DFT results

At the HISS level, the SiO2/4H-SiC(11-20) interface with one nearby C atom replaced by Si (0.5 Å into the 4H-SiC from interface 1, at a site bonded to 4 Si) (remark: one site in one model; shallow levels aren't counted; includes a wider rearrangement of the stack; involves a charge that breaks a bond of the interface's own) shows a most stable defect charge state at the valence-band edge of 4H-SiC of 2 e and a stable charge state at the CBM of 4H-SiC of -2 e. According to r²SCAN on HSE06 geometries, the hydrogen–titanium complex (H_i–Ti_Hf) in hafnium zirconate (HfZrO4) [Pc, No. 7] (polar orthorhombic phase, Hf and Zr in alternate (001) planes, charge -2, spin 1/2, about C1 symmetry, nucleus: Ti with 7 O at 2.05 to 2.51 Å, part of the defect and with the most spin) (remark: transition-metal guests' couplings missed their lab check; much of the isotropic part may be the PAW potential's error; the orbital term is left out, and may be large; in a test radical the isotropic part was over 25% off the all-electron value) has an A_iso(⁴⁷Ti) of 25.6 MHz.